Computed values

We ran r²SCAN on KSrRuO4 (P4/nmm) and found that its maximum on-site magnetic moment is 1.29 Bohr magnetons, its saturation magnetization is 0.00 T and its energetic preference for ferromagnetism over the lowest-lying alternative ordering is -90.7 meV per magnetic atom.